Calculated properties

B in the Σ = 5 (210) symmetric tilt boundary of fcc Ir, tilt axis [001], interstitial solute, 3.03×10¹⁴ atoms/cm² by r2SCAN meta-GGA => shortest B-Ir distance 2.09 Å, Bader charge of the B solute 0.35 e, expansion normal to the boundary, relative to the clean one 0.17 Å